Calculated properties

Ag₃In, (111)-cut slab, ~10 Å thick
functional: PBE
remark: doubtful
density of states N(E) averaged over approximately E_F ± 0.2 eV: 0.398 states/eV per atom

monoclinic SnPtS₄ (C2/m), ultrathin sheet, 3L
functional: rev-vdW-DF2
mean nearest-neighbour distance: 2.436 Å
z_max − z_min of the atomic positions: 13.96 Å
average interlayer distance d: 5.566 Å

orthorhombic W₃GeSi₅ (Fmm2), Ga at the Si position (Ga_Si) (next to 3 Ge, 2 Si and 5 W), 1 in every 15 substituted
functional: r2SCAN
density of states N(E) averaged over approximately E_F ± 0.4 eV: 0.160 states/eV per atom

C (Fd-3m), (111) surface, 14.4 Å film, hydrogen-capped
functional: PBEsol
ionization energy: 3.4 eV

hcp Ag (P63/mmc)
functional: PBE
density of states N(E) averaged over approximately E_F ± 0.2 eV: 0.293 states/eV per atom
average v_F: 13.16 10⁵ m/s

orthorhombic La₂Ni₄SiGe₃ (Amm2)
functional: PBEsol
energy of mixing ΔE_mix (reference states: LaNi₂Ge₂ and LaNi₂Si₂, both in space group I4/mmm): -2.571 meV/atom

ZrSSe (P3m1), sheet, 1 layer
functional: r²SCAN+D3(BJ)
average electron effective mass: 0.47 m0

alpha-TiCl₃, ultrathin sheet, layer count 1
functional: r²SCAN+rVV10
CBM depth below vacuum: 5.3 eV